When H adatom overlayer on Cu(111) (A = 0.9 nm²) is calculated with optB88-vdW//rev-vdW-DF2 (remark: at best metastable in rev-vdW-DF2), the integral formation energy per adsorbate at 20.0 nm⁻², referred to gaseous H2 is 0.08 eV and the integral formation energy per adsorbate at 22.2 nm⁻², referred to gaseous H2 is 0.21 eV.
When layer of Si adatoms on the (110) surface of CoSi2 with mixed Co-Si termination (A = 1.21 nm²) is calculated with RPBE//rev-vdW-DF2 (remark: not checked against measurements; at best metastable in rev-vdW-DF2), the average formation energy per adsorbate with respect to SiH4 and H2 gases, 16.5 adsorbates/nm² is 0.00 eV.
We ran optB88-vdW//rev-vdW-DF2 on CN adlayer on the Ru(10-15) surface (A = 1.35 nm²) (remark: the surface itself rearranges) and found that its average formation energy ΔE_form per adsorbed species at 11.8 adsorbates/nm², with gaseous CH4, NH3 and H2 as references is 2.17 eV, its average formation energy ΔE_form per adsorbed species at 14.8 adsorbates/nm², with gaseous CH4, NH3 and H2 as references is 2.50 eV and its average formation energy ΔE_form per adsorbed species at 15.5 adsorbates/nm², with gaseous CH4, NH3 and H2 as references is 2.55 eV.
When atomic P adlayer on Al-terminated θ-CuAl2(001) (A = 1.46 nm²) is calculated with rev-vdW-DF2 (remark: not checked against measurements; the surface itself rearranges; at best metastable in rev-vdW-DF2; may be far too high, as forms that rebuild the surface were set aside), the average formation energy per adsorbate with respect to PH3 and H2 gases, 14.4 adsorbates/nm² is -0.40 eV.
We ran rev-vdW-DF2 on an adlayer of TiCp on Si-terminated C49-TiSi2(021) (axes a < c < b) (A = 1.36 nm²) (remark: not checked against measurements; at best metastable in rev-vdW-DF2) and found that its adsorbate formation energy averaged over the layer, 4.4 nm⁻², with chemical potentials set by Ti(s), CH4(g) and H2(g) is 4.04 eV.
We ran RPBE//rev-vdW-DF2 on atomic chlorine adsorbed as a layer on Si-terminated NbSi2(10-12) (A = 1.53 nm²) (remark: not checked against measurements) and found that its integral formation energy per adsorbate at 0.7 nm⁻², referred to gaseous Cl2 is -1.93 eV, its integral formation energy per adsorbate at 2.6 nm⁻², referred to gaseous Cl2 is -1.92 eV, its integral formation energy per adsorbate at 3.9 nm⁻², referred to gaseous Cl2 is -1.87 eV and its integral formation energy per adsorbate at 5.2 nm⁻², referred to gaseous Cl2 is -1.87 eV.
We ran r²SCAN+rVV10//rev-vdW-DF2 on an atomic nitrogen overlayer on the Mo/Si-terminated tetragonal MoSi2(110) surface (A = 1.25 nm²) (remark: not checked against measurements; the surface itself rearranges; lies above a mixture of thinner and denser layers in rev-vdW-DF2; may be far too high, as forms that rebuild the surface were set aside) and found that its integral formation energy per adsorbate at 12.8 nm⁻², referred to gaseous N2 is -0.50 eV.
When an adlayer of SiH3 on Mo(321) (1.11 nm² cell) is calculated with optB88-vdW//rev-vdW-DF2 (remark: at best metastable in rev-vdW-DF2), the average formation energy per adsorbate with respect to SiH4 and H2 gases, 3.6 adsorbates/nm² is -2.12 eV, the average formation energy per adsorbate with respect to SiH4 and H2 gases, 4.5 adsorbates/nm² is -2.05 eV, the average formation energy per adsorbate with respect to SiH4 and H2 gases, 5.4 adsorbates/nm² is -1.99 eV and the average formation energy per adsorbate with respect to SiH4 and H2 gases, 6.3 adsorbates/nm² is -1.89 eV.
We ran r²SCAN+rVV10//rev-vdW-DF2 on N-covered NiAl(110) surface with Al/Ni termination (atomic N adlayer) (A = 0.94 nm²) (remark: not checked against measurements; the surface itself rearranges; at best metastable in rev-vdW-DF2) and found that its integral formation energy per adsorbate at 12.8 nm⁻², referred to gaseous N2 is -0.16 eV and its integral formation energy per adsorbate at 13.8 nm⁻², referred to gaseous N2 is -0.11 eV.
We ran optB88-vdW//rev-vdW-DF2 on CH3O adlayer on the Ir(211) surface (A = 1.09 nm²) and found that its average formation energy ΔE_form per adsorbed species at 0.9 adsorbates/nm², with gaseous CH4, H2O and H2 as references is 0.18 eV, its average formation energy ΔE_form per adsorbed species at 1.8 adsorbates/nm², with gaseous CH4, H2O and H2 as references is 0.21 eV, its average formation energy ΔE_form per adsorbed species at 3.7 adsorbates/nm², with gaseous CH4, H2O and H2 as references is 0.37 eV, its average formation energy ΔE_form per adsorbed species at 5.5 adsorbates/nm², with gaseous CH4, H2O and H2 as references is 0.58 eV, its average formation energy ΔE_form per adsorbed species at 7.3 adsorbates/nm², with gaseous CH4, H2O and H2 as references is 0.70 eV and its average formation energy ΔE_form per adsorbed species at 8.2 adsorbates/nm², with gaseous CH4, H2O and H2 as references is 0.74 eV.
We ran r²SCAN+rVV10//rev-vdW-DF2 on an adlayer of NH on Sc/Si-terminated ScSi(010) (axes c < a < b) (1.16 nm² cell) (remark: not checked against measurements; the surface itself rearranges; at best metastable in rev-vdW-DF2; may be far too high, as forms that rebuild the surface were set aside) and found that its average formation energy per adsorbate with respect to NH3 and H2 gases, 13.8 adsorbates/nm² is -0.40 eV.
When Si/δ-Ni2Si(100), Ni-terminated, axes b < a < c (A = 1.05 nm²) is calculated with optB88-vdW//rev-vdW-DF2 (remark: not checked against measurements; the surface itself rearranges), the average formation energy per adsorbate with respect to SiH4 and H2 gases, 19.1 adsorbates/nm² is -0.12 eV.
We ran RPBE//rev-vdW-DF2 on H-covered NiSi(111) surface with Ni/Si termination (atomic H adlayer) (A = 1.16 nm²) (remark: not checked against measurements; the surface itself rearranges) and found that its integral formation energy per adsorbate at 10.4 nm⁻², referred to gaseous H2 is -0.13 eV and its integral formation energy per adsorbate at 23.3 nm⁻², referred to gaseous H2 is 0.20 eV.
We ran RPBE//rev-vdW-DF2 on surface-bound SiH on the mixed Ru/Si-terminated (110) plane of RuSi with the CsCl crystal structure (A = 0.97 nm²) (remark: not checked against measurements) and found that its average formation energy per adsorbate with respect to SiH4 and H2 gases, 1.0 adsorbates/nm² is -0.09 eV, its average formation energy per adsorbate with respect to SiH4 and H2 gases, 4.1 adsorbates/nm² is -0.34 eV and its average formation energy per adsorbate with respect to SiH4 and H2 gases, 8.2 adsorbates/nm² is -0.31 eV.
We ran optB88-vdW//rev-vdW-DF2 on Br adatom overlayer on Rh(111) (A = 1.01 nm²) and found that its integral formation energy per adsorbate at 8.9 nm⁻², referred to gaseous Br2 is -1.60 eV, its integral formation energy per adsorbate at 10.9 nm⁻², referred to gaseous Br2 is -1.19 eV and its integral formation energy per adsorbate at 11.9 nm⁻², referred to gaseous Br2 is -1.05 eV.
When CH adlayer on the Hf/N-terminated HfN(100) surface (A = 1.03 nm²) is calculated with optB88-vdW//rev-vdW-DF2 (remark: not checked against measurements; lies above a mixture of thinner and denser layers in rev-vdW-DF2; the program warned about an electronic state), the average formation energy per adsorbate with respect to CH4 and H2 gases, 3.9 adsorbates/nm² is 1.98 eV.
We ran r²SCAN+rVV10//rev-vdW-DF2 on an adlayer of iPr-amd on Al/Co-terminated CoAl(110) (1.6 nm² cell, iPr-amd: N,N'-diisopropylacetamidinate) (remark: not checked against measurements; a forced packing, past saturation; the slab's lower magnetic state isn't used) and found that its average formation energy ΔE_form per adsorbed species at 2.5 adsorbates/nm², with gaseous CH4, NH3 and H2 as references is 7.17 eV.
We ran optB88-vdW//rev-vdW-DF2 on an adlayer of TiCp on N/Ti-terminated TiN(100) (A = 1.34 nm²) (remark: not checked against measurements; at best metastable in rev-vdW-DF2) and found that its adsorbate formation energy averaged over the layer, 3.0 nm⁻², with chemical potentials set by Ti(s), CH4(g) and H2(g) is 4.29 eV and its adsorbate formation energy averaged over the layer, 4.5 nm⁻², with chemical potentials set by Ti(s), CH4(g) and H2(g) is 4.55 eV.
When an adlayer of WCp on W(110) (1.14 nm² cell) is calculated with RPBE//rev-vdW-DF2 (remark: not checked against measurements; lies above a mixture of thinner and denser layers in rev-vdW-DF2), the adsorbate formation energy averaged over the layer, 1.8 nm⁻², with chemical potentials set by W(s), CH4(g) and H2(g) is 6.00 eV, the adsorbate formation energy averaged over the layer, 2.6 nm⁻², with chemical potentials set by W(s), CH4(g) and H2(g) is 5.90 eV and the adsorbate formation energy averaged over the layer, 4.4 nm⁻², with chemical potentials set by W(s), CH4(g) and H2(g) is 6.84 eV.
When atomic tantalum adsorbed as a layer on Al-terminated Al3Ta(110) (A = 1.4 nm²) is calculated with optB88-vdW//rev-vdW-DF2 (remark: not checked against measurements; the surface itself rearranges), the mean energy of formation per adsorbate from Ta(s) at 17.9 per nm² is 0.64 eV.